Computed values

A sheet of In2Ga2S3Te3 was studied in DFT-HSE06 (remark: doubtful), where its EA equals 4.6 eV.
Within WC, K substituting for Ba in Ba2In2O5 in C2/m (25% K) is found to have a net spin magnetic moment per cell of 1 μB and a maximum local spin moment of 0.458 μB.
monoclinic NaTaBr6 in No. 12 was studied in DFT-r2SCAN (remark: doubtful: it includes the strain energy of another functional's geometry), where its formation enthalpy equals -1.4 eV atom⁻¹.
A neutral fluorine vacancy (site 5 of 5) in triclinic Pd2F5 in No. 2 (28-atom supercell) was studied in DFT-HSE06 (remark: doubtful: the result may owe much to the strain of another method's geometry), where its DOS within ~0.4 eV of EF equals 0.220 states/eV per atom.
The (10-10) surface of trigonal Pt7Au2 in No. 162 (8.4-Å-thick slab) was studied in DFT-PBEsol, where its calculated band gap equals 0.0 eV.
Within DFT-r2SCAN, a neutral palladium vacancy (site 1 of 5) in tetragonal ScNbPd14 in No. 123 (pure-element reservoirs, 32-atom supercell) is found to have a formation enthalpy of 1.4 eV.
Within DFT-HSE06, Bi substituting for Re in a sheet of ReOF2 (1 in 8) (remark: doubtful) is found to have an IP of 7.3 eV.
Within PET-OMAD-S (machine-learned potential), phosphorus incorporated on the selenium sublattice (site 1 of 2) in orthorhombic Y5PtSe4 in No. 69 (substituted fraction x = 1/12) is found to have an energy of substitution of 0.3 eV.
Au substituting for Nb in Li3NbO4 in I-43m (1 in 4) was studied in LAK (remark: doubtful: it includes the strain energy of another functional's geometry), where its energy of substitution equals 10.7 eV.
The (100) surface of tetragonal In3NSb2 in No. 119 (8.4-Å-thick slab) was studied in DFT-r2SCAN, where its DOS within ~0.2 eV of EF equals 0.155 states/eV per atom.
Within HISS, a neutral oxygen vacancy (site 1 of 4) in monoclinic CaNbSi2O7 in No. 5 (33-atom supercell) is found to have a DOS within ~0.4 eV of EF of 0.249 states/eV per atom.
Within PET-OMat-S (machine-learned potential), rhombohedral La2Pd6Al in No. 166 is found to have a formation enthalpy of -0.9 eV atom⁻¹.
A (11-20) surface slab of KYbS2 (thickness ≈ 8 Å, Na substituted for the outermost K) was studied in DFT-PBEsol (remark: 4f levels left out), where its calculated direct gap Eg,dir equals 2.247 eV.
Within DFT-r2SCAN, a neutral Al-on-As antisite in GaAlAsSb in P3m1 (36-atom cell) is found to have a mean radial displacement of the defect's first coordination shell (positive outward) of 0.020 Å and a maximum host-atom displacement Δr_max of 0.111 Å.
Within PET-OMAD-S (machine-learned potential), tetragonal ZrRh6Ga in No. 123 is found to have a mean atomic volume of 14 Å3/atom.
Within OFR2, LiLa2NbO6 in P21/c is found to have an effective mass of electrons of 2.13 mₑ.
cubic Rh3Ga in No. 221 was studied in DFT-PBEsol, where its DOS within ~0.2 eV of EF equals 1.133 states/eV per atom and its avg. Fermi velocity vF equals 2.975 10⁵ m/s.
The (100) surface of BaAg2Al2 in P4/nmm (6.9 Å film) was studied in DFT-HSE06, where its DOS within ~0.2 eV of EF equals 0.522 states/eV per atom.
Hg substituting for Au in CsAuNH3 in C2/c (1 in 8) was studied in DFT-PBEsol, where its a-axis length equals 7.698 Å, its b equals 6.834 Å, its c equals 16.31 Å, its mean dopant-site bond length (CN = 4) equals 2.905 Å and its per-atom volume change ΔV/V0 equals 2.098 %.
Within DFT (LDA), the (110) surface of PuTe in Fm-3m (6.5 Å film) is found to have a magnetic moment of 3.0 μB per atom.
Within DFT-PBEsol, Te substituting for As (site 1 of 3) in Ga8PAs7 in R3 (1 in 14) is found to have a calculated energy gap between occupied and unoccupied states of 0.000 eV.
Within MS1, tetragonal FeCu4S4 in No. 121 is found to have a DOS within ~0.4 eV of EF of 0.347 states/eV per atom, a spin polarization ratio near the Fermi energy of 66.20 % and a maximum local spin moment of 3.231 μB.
tetragonal MgScZr2 in No. 99 was studied in DFT-PBEsol, where its formation enthalpy equals 0.0 eV atom⁻¹.
monoclinic Ca2Mn2P2N in No. 12 was studied in DFT-r2SCAN, where its Debye temperature ΘD from the average sound velocity equals 502.8 K.
Within DFT-HSE06, the (10-10) surface of hexagonal YPtSn in No. 189 (12.9-Å-thick slab) is found to have a calculated band gap of 0.0 eV.
The (001) surface of V3SiC in Pnma (16.7 Å film) was studied in DFT-r2SCAN, where its work function Φ equals 4.3 eV.
Within DFT-r2SCAN, Pt substituting for Co in CoNi in I41/amd (1 in 16) is found to have a DOS within ~0.4 eV of EF of 0.842 states/eV per atom, a spin polarization ratio near the Fermi energy of -67.55 %, a net spin magnetic moment per cell of 39.68 μB and a maximum local spin moment of 2.012 μB.
Within DFT (LDA), a neutral lithium vacancy (site 2 of 3) in rhombohedral Li5HF4 in No. 166 (40-atom supercell) is found to have a net spin magnetic moment per cell of 1 μB and a maximum local spin moment of 0.198 μB.
Within DFT (LDA), the (010) surface of orthorhombic Ag3InSn2 in No. 63 (12.8-Å-thick slab) is found to have a calculated band gap of 0.0 eV.
Within DFT-HSE06, the (101) surface of tetragonal Mg4Sc5Rh in No. 123 (9.6-Å-thick slab) (remark: doubtful) is found to have a DOS within ~0.2 eV of EF of 0.832 states/eV per atom.
Ga substituting for Hf (4-fold site) in Hf3Si2 in P4/mbm (1 in 18) was studied in HSE03, where its DOS within ~0.4 eV of EF equals 0.455 states/eV per atom.
Within r2SCAN-L, Y substituting for La in LaIr2Al3 in P6/mmm (1 in 6) is found to have a DOS within ~0.4 eV of EF of 0.556 states/eV per atom.